the gas-phase dissociation Fe(CO)3(NCMe) → Fe(CO)2(NCMe) + CO (NCMe: acetonitrile) was studied in r2SCAN-D4//ωB97X-D3(BJ) (remark: not checked against measurements; a ground state's spin is unsure), where its bond strength (BDE, 0 K) equals 1.71 eV.

Within transition-state theory on HSE06-D3(BJ)//r2SCAN+rVV10, the reaction N-H* + Ru(acac)3 → N-Ru(acac)2* + Hacac (Ru(acac)3 = tris(acetylacetonato)ruthenium) on amorphous Si3N4 with 4.3 NH2 and 4.3 NH per nm² (2.33 nm² cell, gas at 10 Pa) (remark: r2SCAN+rVV10 missed its lab check on sticking probabilities; its edge-sharing tetrahedra may be unusually reactive; one patch of a glass that a learned potential made; the slab has a lower form) is found to have a log10 of net reaction events per site per second at 150 °C, disregarding competing reactions of -8.8, a log10 of net reaction events per site per second at 250 °C, disregarding competing reactions of -7.8, a log10 of net reaction events per site per second at 350 °C, disregarding competing reactions of -7.2 and a log10 of net reaction events per site per second at 450 °C, disregarding competing reactions of -6.7.

Within rev-vdW-DF2, a 6-atom Rh nanocluster on the CH₃-capped Si(111) surface, one CH₃ per top Si atom (lowest form found, unreacted with the surface) (remark: the same calculation in r2SCAN+rVV10 missed its lab check; may include a change of the surface itself; rests on an intact structure that is metastable against reacting with the surface) is found to have an energy per atom relative to the bulk metal of 2.57 eV, a cluster binding energy per atom with respect to atoms in vacuum (> 0 if bound) of 3.54 eV, a fragmentation energy into adsorbed clusters of 4 and 2 atoms of 4.01 eV and a fragmentation energy into adsorbed clusters of 3 and 3 atoms of 4.27 eV.

An O atom (bonded to 3 Ga at 1.83 to 2.08 Å) in amorphous gallium-zinc oxide (1:2 Ga:Zn) (defect-free, quenched sample 1) was studied in DFT-r2SCAN (remark: such values missed their lab check; a learned potential made the glass), where its C_Q(¹⁷O) equals 5.33 MHz and its EFG tensor asymmetry equals 0.85.

aqueous-phase scission of the silicon–germanium bond in SiH₂(OH)-Ge(SiH₃)₃ (a molecular model for SiGe) by HF (3 further explicit waters, etchant at 1 mol/L, associative path) was studied in PBE0-D3(BJ)/SMD//B3LYP-D4 (remark: this method missed its lab check), where its reactant-complex free energy at 25 °C, referenced to the free reactants equals 14.6 kJ mol⁻¹, its free energy of activation from the separated reactants to the first transition state at 25 °C (Si–F bond formation with 2 hydrogen transfers) equals 54.2 kJ mol⁻¹, its Gibbs free energy at 25 °C of adduct intermediate Int1 referenced to the infinitely separated reactants equals 43.0 kJ mol⁻¹, its relative free energy of the bond-cleaved second intermediate bearing a new group on its center (25 °C, sum of isolated reactants set to zero) equals 30.0 kJ mol⁻¹, its G(TS3, H transfer) − G(isolated reactants) at 25 °C equals 31.8 kJ mol⁻¹ and its Gibbs free energy of the product complex relative to the separated reactants at 25 °C equals -51.9 kJ mol⁻¹.

Within HSE06 on r2SCAN geometries, an O atom (neighbours Zn at 1.94 Å (which has 4 O), Zn at 1.94 Å (4 O), Zn at 2.02 Å (4 O), In at 2.22 Å (4 O); 2.97 Å from the defect) at an O vacancy (charge +1; the missing O was bonded to 1 In and 3 Zn; nearest metals In at 1.8 Å, Zn at 2.2 Å, Zn at 2.4 Å, Zn at 2.5 Å and Ga at 3.5 Å) in amorphous InGaZnO₄ generated with a cooling rate of 270 K/ps (remark: not checked against measurements; a learned potential made the glass; it may ionize in a larger cell; this form is never the stable one in HSE06) is found to have an isotropic component of the ¹⁷O hyperfine tensor of -98.0 MHz, an oxygen-17 principal hyperfine parameter A of smallest magnitude of -80.0 MHz, a ¹⁷O hyperfine tensor eigenvalue of second-largest magnitude of -80.0 MHz and an oxygen-17 principal hyperfine parameter A of largest magnitude of -134 MHz.

Interstitial H (Hᵢ) diffusion in ruthenium monosilicide (RuSi) (space group Pm-3m) (no tunneling) was studied in RPBE + harmonic transition-state theory on rescaled r2SCAN geometries and vibrations (remark: not checked against measurements; rough, as the barrier is comparable to kT; most of the impurity would be trapped at vacancies, so a measured diffusivity would be lower), where its log₁₀ D (D in m²/s) at 100 °C equals -8.4, its log₁₀ D (D in m²/s) at 400 °C equals -7.6, its log₁₀ D (D in m²/s) at 800 °C equals -7.3, its Arrhenius activation energy Ea of diffusion at 400 °C equals 0.12 eV and its base-10 logarithm of the Arrhenius prefactor for diffusion in m²/s at 400 °C equals -6.8.

Within rev-vdW-DF2, CH* → C* + H* on Ni/Si-terminated NiSi(111) (remark: this method missed its lab check) is found to have an ETS − EIS, with the adsorbed reactant as initial state of 1.76 eV.

Within DFT-r2SCAN, an ordered alloy formed by replacing 1 out of every 8 N atoms with Si in aluminum nitride (AlN) (space group P6₃mc) (wurtzite structure, neutral Al8N7Si cell of symmetry P3m1, in tension along [0001], other stresses relaxed) (remark: run without spin, though a magnetic state lies lower at the highest stress) is found to have a smallest aluminum–nitrogen separation at maximum stress between atoms that were neighbours at zero strain of 1.92 Å, a maximum Al–N bond length at peak stress (bonds as defined in the unstrained crystal) of 2.32 Å, a smallest aluminum–silicon separation at maximum stress between atoms that were neighbours at zero strain of 2.3 Å and a maximum Al–Si bond length at peak stress (bonds as defined in the unstrained crystal) of 2.38 Å.

gaseous RuI(CO)2 (name: dicarbonyliodoruthenium) was studied in ωB97M-V//ωB97X-D3(BJ), where its E(cation, optimized) − E(cation, neutral geometry) equals -0.55 eV and its negative-ion energy change on relaxing from the neutral's geometry equals -0.18 eV.

Cu-for-Ni substitution at the Σ7 (321)[-111] STGB of CsCl-type NiAl (substituting for Ni 1.2 Å from the boundary plane, one solute atom per 0.92 nm²) was studied in DFT-r2SCAN (remark: not checked against measurements), where its segregation energy E_seg (zero: solute substituting in bulk NiAl, negative: bound) equals -0.10 eV.

The band of the antisymmetric deformation of CH3 bonded to N (mixed with the umbrella of CH3 bonded to N; the higher in wavenumber of 2 such; 2 modes per cell) at the reacting site after the step SiMe3(NMe2) → SiMe3* + NMe2* on bare monoclinic HfO2(-111) (1.3 nm² cell) was studied in DFT-PBEsol (remark: such values missed their lab check in r2SCAN+rVV10; the product may have lower forms), where its intensity-weighted band centre (harmonic) equals 1463 1/cm.

the gas-phase dissociative ionization e⁻ + OsI2 → OsI + I⁺ + 2 e⁻ was studied in r2SCAN-D4//ωB97X-D3(BJ) (remark: not checked against measurements; includes a large, rough spin-orbit shift; an electronic state is unsure), where its Eth (thermochemical, 0 K) equals 13.38 eV.

Ru(acac)2(CO) adsorbed on Ru(0001) (acac: acetylacetonate) was studied in rev-vdW-DF2, where its d_max(C-O) within the adsorbate equals 1.34 Å, its C–H bond length in the adsorbate equals 1.19 Å and its Ru–C bond length in the adsorbate equals 2.04 Å.

gaseous Ta(NtBu)(NEtMe) (name: (tert-butylimido)(ethylmethylamido)tantalum) was studied in binary-encounter-Bethe (BEB) theory on Hartree-Fock orbitals with an ωB97M-V threshold (remark: not checked against measurements; Hartree-Fock's electronic state may differ from DFT's), where its ionization rate constant Kiz for Maxwellian electrons at Te = 2 eV equals 1.9e-15 m³/s, its ionization rate constant Kiz for Maxwellian electrons at Te = 3 eV equals 9.4e-15 m³/s, its ionization rate constant Kiz for Maxwellian electrons at Te = 5 eV equals 4.6e-14 m³/s and its ionization rate constant Kiz for Maxwellian electrons at Te = 10 eV equals 2.1e-13 m³/s.

Within ωB97M-V without VV10//ωB97X-D3(BJ), gaseous AlH2F (name: fluorodihydridoaluminium) (remark: not checked against measurements) is found to have a mean static electronic polarisability of 4.11 Å^3.

Within DFT-r2SCAN, InGaZnO₄ (R3m) with [Hf_Ga] = 7.7×10²⁰ cm⁻³ (6.25% of all Ga sites) (crystal with Ga and Zn in separate layers, periodic array of neutral dopants, at the undoped r2SCAN lattice, no spin-orbit coupling) (remark: not checked against measurements) is found to have a shift of the valence band maximum on doping, referenced to the host atomic cores of -0.026 eV, a VBM spectral weight of 96 %, a fraction of the valence band edge state on hafnium of 0.1 %, a doping-induced conduction band edge shift (aligned at the host cores) of 0.021 eV, a remaining spectral weight at the bottom of the conduction band of 99 % and a hafnium character of the conduction band edge of 0.7 %.

Within PBEsol on r2SCAN geometries, slip by 1/2[1-10] on (111) in GaP (space group F-43m) (in the shuffle set, under 2% tensile biaxial strain in the plane) (remark: not checked against measurements) is found to have a γus (normal relaxation only) of 1419 mJ/m².

Within scalar-relativistic r2SCAN, a single gas-phase pair of neutral Mn and Pt atoms (lowest electronic state found, the interaction energy over the bare nuclei's repulsion) (remark: not checked against measurements; lacks spin-orbit coupling, which matters here) is found to have a ratio of the interatomic potential to the unscreened nuclear Coulomb repulsion at 1 Å of 0.00517, a ratio of the interatomic potential to the unscreened nuclear Coulomb repulsion at 1.1 Å of 0.00345, a ratio of the interatomic potential to the unscreened nuclear Coulomb repulsion at 1.2 Å of 0.00229, a ratio of the interatomic potential to the unscreened nuclear Coulomb repulsion at 1.3 Å of 0.00151, a ratio of the interatomic potential to the unscreened nuclear Coulomb repulsion at 1.4 Å of 0.000969 and a ratio of the interatomic potential to the unscreened nuclear Coulomb repulsion at 1.5 Å of 0.000563.

Within DFT-HSE06, near-interfacial V_O defect with one N atom added, a-SiO₂ on a-InGaZnO₄, model #2 (1.3 Å into the amorphous InGaZnO4 from interface 2) (remark: one site in one model; this method missed its lab check) is found to have an isotropic 14N hyperfine splitting constant of the atom bearing the most spin density, in the +2 charge state of 36.0 MHz.

Within r2SCAN+rVV10//rev-vdW-DF2, scission of CH₃CH(CH₂)NCHCNC* into CH₃C(CH₂)NCHCNC* and H* on the (100) face of the δ phase of Ni₂Si terminated by Ni (axes b < a < c) (remark: not checked against measurements) is found to have a reaction energy with each species adsorbed separately of -0.30 eV.

Within transition-state theory on ωB97M-V//r2SCAN+rVV10, tricarbonyl(trimethylenemethane)ruthenium adsorbed on a full inhibitor layer of pivalic acid (bound by tBuCOOH + OH* → C5H9O2* + H2O; 2.8 per nm²), less one molecule per cell, on amorphous SiO₂ surface with an OH density of 4.1 nm⁻² (1.45 nm² cell, gas at 10 Pa) (remark: not checked against measurements; one patch of a glass that a learned potential made; the slab has a lower form; with estimated vibrations) is found to have a log10(equilibrium coverage) of the molecularly adsorbed species at 250 °C, as a fraction of sites and with reactions neglected of -7.2.

Within ωB97M-V/C-PCM//B3LYP-D4 with no outer waters and a literature proton hydration energy, the aqueous half-reaction [Cu(C2H8N2)(H2O)3]²⁺ + e⁻ ⇌ [Cu(C2H8N2)(H2O)]⁺ + 2 H2O (ligand, in any protonation state: ethylenediamine) (remark: the same calculation in ωB97M-V/SMD missed its lab check) is found to have an E⁰ vs. standard hydrogen electrode of 0.52 V.

germanium (Ge) (space group Fd-3m) (in shear on (110) along [001], other stresses relaxed) was studied in DFT-PBEsol (remark: the same calculation in r2SCAN missed its lab check), where its ideal shear strength (first maximum of the true stress) equals 10.4 GPa.

the reaction of ZnCl₂ with HI to form ZnClI and HCl in the gas phase was studied in ωB97X-D3(BJ), where its length of the reacting Zn–Cl bond in the first reactant equals 2.08 Å, its BO_Mayer(Zn–Cl) of the reacting bond in reactant 1 equals 1.10, its first reactant's Hirshfeld charge on zinc equals 0.56 e, its reacting H-I bond distance in reactant 2 equals 1.61 Å and its Mayer bond order in reactant 2 of the H–I bond involved in the reaction equals 0.99.

Within ωB97X-D3(BJ), the gas-phase reaction Si(OCH3)3(CH2CH2CH3) + Si(O)(OSiH3)3 → Si(OCH2)(OCH3)2(CH2CH2CH3) + Si(OH)(OSiH3)3 (second reactant: a molecular model of a non-bridging oxygen, which is an Si-O radical; surface modeled: silica) is found to have a r(O–H) for the bond formed in the second product of 0.96 Å, a second-product Mayer bond order for the newly created O–H bond of 0.93 and a Hirshfeld charge of the reaction-site O atom in the second product of -0.31 e.

Within rev-vdW-DF2, Zr(NMe2)4 adsorbed on bare Ni(111) (coverage 1.20 per nm², intact) is found to have a d_min(Zr_ads-Ni_surf) of 2.51 Å.

the reaction SiH3SiH2SiH2* → SiH3SiH2* + SiH2* on Si/Ti-terminated C54-TiSi2(131) (axes a < b < c) was studied in RPBE//rev-vdW-DF2 (remark: a bond is so stretched that an adsorbate may be little more than its pieces; the barrier may be too low, as DFT didn't follow the whole path), where its ETS − EIS, with the adsorbed reactant as initial state equals 0.64 eV.

A vacancy of O next to a vacancy of Si in ZrSiO4 (space group I41/amd) (charge -2, atom: Zr with 7 O at 1.97 to 2.31 Å, 2.4 Å from the defect) was studied in r2SCAN ΔSCF (remark: such values missed their lab check, which had only other elements), where its Zr 3d core-electron binding energy shift (ΔCEBE) relative to the pristine lattice equals -0.94 eV, its initial-state component of the zirconium 3d XPS chemical shift, referenced to the defect-free host equals -0.97 eV and its core-hole screening component of the zirconium 3d XPS chemical shift vs. the defect-free crystal equals 0.03 eV.

Within DD-PBE0 on HSE06 geometries, B on Si's site next to O on C's site in 4H-SiC (space group P63mc) (4H polytype, charge 0, spin 1/2, on the hexagonal site of C and the quasi-cubic site of Si, about Cs symmetry) is found to have a total spin population on the B atoms of 0.25 electrons, a total spin population on the C atoms of 0.21 electrons, a total spin population on the O atoms of 0.03 electrons and a total spin population on the Si atoms of 0.51 electrons.

Within r2SCAN ΔSCF on r2SCAN+rVV10 geometries, a surface Mo atom (bonded to 2 O and 10 Mo, and to S of the adsorbate; 1.0 Å below the adsorbate-free surface's top heavy atom) beside intact adsorbed HexSH on O-covered Mo(110) (0.50 ML, threefold sites, 2×1) (coverage 0.89 per nm²) (remark: its lab check passed, but had no case like this; at best metastable, as a reacted form is lower) is found to have a Mo 3d5/2 BE (vs. EF, one-point calibration to experiment) of 228.37 eV, a ΔBE(Mo 3d5/2) vs. the substrate peak of 0.47 eV, a Mo 3d5/2 core-level shift excluding final-state screening, relative to the same line of the substrate of 0.55 eV and a final-state component of the Mo 3d5/2 CLS (referenced to the substrate line) of -0.08 eV.

a free-standing (001) film of 6 cation layers cut from anatase (I41/amd) TiO2 (2×2 cell, with 3 HF taken up on each face per 57 Å² cell) was studied in r2SCAN+rVV10 (remark: not checked against measurements), where its expansion (+) or contraction (−) of the 1–2 cation layer spacing relative to bulk (numbering starts at the outermost layer, both faces averaged) equals -0.6 %, its expansion (+) or contraction (−) of the 2–3 cation layer spacing relative to bulk (numbering starts at the outermost layer, both faces averaged) equals -0.1 % and its expansion (+) or contraction (−) of the 3–4 cation layer spacing relative to bulk (numbering starts at the outermost layer, both faces averaged) equals 0.0 %.